DFT results

[PET-OMAD-S (machine-learned potential)] SnPb3Ge4 (I-42m): Hill-averaged shear modulus G_H = 15.09 GPa, Hill-averaged Young's modulus = 40.56 GPa, elastic stiffness coefficient c11 = 55.90 GPa, elastic stiffness coefficient c12 = 37.24 GPa, elastic stiffness coefficient c13 = 37.13 GPa, elastic stiffness coefficient c33 = 56.03 GPa
[PBE+D3(BJ)] ZnO, (10-10) facet, 8.5 Å film (remark: doubtful: it includes the strain energy of another functional's geometry): E_surf = 1.1 J/m²
[GLLB-SC] ordered W0.5Mo0.5Te2, two-dimensional crystal: calculated band gap = 1.7 eV
[DFT (PBEsol)] trigonal CrHf2CN2 (P3m1), (11-20) facet, 7.9 Å film: work function = 3.5 eV
[MEAM (force field)] MnFe5 (C2/m), (100) surface, 3.4 Å film: E_surf = 2.3 J/m²
[DFT (PBEsol)] Sn3Si (P-4m2): electronic density of states near the Fermi level (within about 0.4 eV) = 0.081 states/eV per atom, ω_max(Γ) of the simulation cell = 314.9 cm-1
[MACE-MPA-0 (machine-learned potential)] orthorhombic ordered Hf0.5Zr0.5Sn0.5Ge0.5O4 (Pmmm): incompressibility = 190 GPa
[DFT (PBE)] LaScNb2O8 (I-4), neutral Cu interstitial, 24-atom cell (remark: doubtful): largest on-site spin moment = 0.420 μB
[DFT (PBEsol)] rutile SnO2 (P42/mnm), (100) surface, 7.2 Å film: average distance from each atom to its closest neighbor = 2.031 Å, z_max − z_min of the slab's atomic positions = 6.891 Å, closest atom–atom distance = 2.012 Å
[revPBE] rhombohedral TiNbH4 (R-3m), neutral hydrogen monovacancy (V_H) (4-fold site), 24-atom cell, from the pure elements (remark: doubtful: it includes the strain energy of another functional's geometry): E_form = 0.3 eV
[DFT (PBEsol)] ordered In0.5Ga0.5S, two-dimensional crystal: average distance from each atom to its closest neighbor = 2.370 Å, out-of-plane distance between the outermost atoms = 4.909 Å, lattice constant a = 6.398 Å, average distance from In to its 4 nearest neighbors = 2.547 Å, average distance from Ga to its 4 nearest neighbors = 2.395 Å
[DFT-LDA] trigonal ordered MgSe0.25Te0.75 (P3m1), (11-20) facet, 11.3 Å film: E_vac − E_CBM = 3.8 eV
[PET-MAD-S 1.6+D3(BJ) (machine-learned potential)] tetragonal LaVO4, (1 1 0) facet, 5.3 Å film: E_surf = 0.9 J/m²
[DFT (PBE)] TiSiN2O (Cm): average volume per atom = 13 A^3/atom
[DFT-LDA] orthorhombic Ta2O5 (Pmmn), (0 1 0) facet, 19.7 Å film: E_vac − E_CBM = 5.1 eV [expt.: Ta2O5 (phase not stated): electron affinity 3.3 eV]
[DFT (PBEsol)] L10 AuCu, (1 1 0) facet, 10.0 Å film: E_surf = 1.5 J/m²
[revPBE] monoclinic PtPdSe4 (P2_1/c), (0 1 0) facet, 5.8 Å film (remark: doubtful: it includes the strain energy of another functional's geometry): E_surf = 0.6 J/m²
[PET-MAD-S 1.6 (machine-learned potential)] rhombohedral ordered In0.5Ga0.5As0.5Sb0.5 (R3m), (11-20) facet, 8.8 Å film: E_surf = 0.5 J/m²
[DFT (PBE)] trigonal SnSi2C3 (P3m1), neutral tin monovacancy (V_Sn), 24-atom cell, from the pure elements: E_form = 4.4 eV
[DFT-LDA] orthorhombic ordered AlP0.5As0.5 (Pmn2_1): ΔE_f = -0.6 eV/atom
[DFT (PBEsol)] monoclinic La2PtAuAl6 (Cm): average volume per atom = 20 A^3/atom
[DFT (PBEsol)] trigonal AlB2P2As (P3m1), (11-20) facet, 5.0 Å film: E_surf = 1.0 J/m²
[WC] monoclinic LiNbO3 (C2/c), (0 0 1) facet, 4.9 Å film (remark: doubtful: it includes the strain energy of another functional's geometry): E_surf = 1.7 J/m²
[DFT (PBEsol)] A15 Nb3In, zinc substitutional on indium (Zn_In), 1 in 8: lattice constant a = 5.239 Å, ⟨d⟩ from the doped site to its 12 NNs = 2.866 Å, ΔV_atom/V_atom = -0.999 %